Computed values

r2SCAN run on Sr3Ag9Zn2 in Immm finished: density of states at the Fermi energy = 0.35 per eV per atom
HSE06 run on EuICl in Pnma finished: calculated VBM–CBM gap = 3.11 eV
r2SCAN run on Fe5Ni6Ga in Immm finished: C44 = 111 GPa, C55 = 111 GPa, C66 = 118 GPa
r2SCAN run on Ag2TeO3 in P21/c finished: C44 = 11.5 GPa, C55 = 7.6 GPa, C66 = 12.8 GPa, C15 = -5.7 GPa, C25 = -4.6 GPa, C35 = -0.9 GPa
r2SCAN run on Mn3NiPt4 in Cmmm finished: C44 = 127 GPa, C55 = 119 GPa, C66 = 112 GPa
r2SCAN run on D019 MoRh3 finished: electron occupation of the 4d subshell per molybdenum atom = 5.1, occupied Mo 4d band center relative to the Fermi level = -3.35 eV, electron occupation of the 4d subshell per rhodium atom = 8.1, occupied Rh 4d band center relative to the Fermi level = -3.39 eV
r²SCAN+rVV10 run on C11H13NO3S in P-1 finished: electron occupation of the 2p subshell per carbon atom = 2.7, carbon 2p band centre (filled states only, valence band top at zero) = -4.66 eV, electron occupation of the 1s subshell per hydrogen atom = 0.7, hydrogen 1s band centre (filled states only, valence band top at zero) = -5.28 eV, electron occupation of the 2p subshell per oxygen atom = 4.3, oxygen 2p band centre (filled states only, valence band top at zero) = -4.16 eV
r²SCAN+rVV10 run on C8H9F8N4NiSb in P4/nmm finished: Néel temperature = 24 K, T_ord (mean field) = 37 K, Weiss temperature = -37 K, magnon energy bandwidth = 9.6 meV, max. magnon speed = 7.3 km/s, lowest magnon velocity = 4.4 km/s
r²SCAN+rVV10 run on Ca3LaY2Te6 in C2/m finished: bulk resistivity times mean free path along the axis where the product is largest = 33.2 ×10⁻¹⁶ Ω m²
r2SCAN run on K3Cr(O2)4 (potassium tetraperoxochromate(V)) in I-42m finished: electron band mass = 13.00 m0
r²SCAN+rVV10 run on C2H8Mn2N2Se2 in Pbca finished: NN N–H separation = 1.02 Å, NN H–C separation = 1.10 Å, NN N–Mn separation = 2.17 Å, NN H–Se separation = 2.46 Å
r2SCAN run on Ta4W3Cr in P4/mmm finished: enthalpy of formation = -0.04 eV atom⁻¹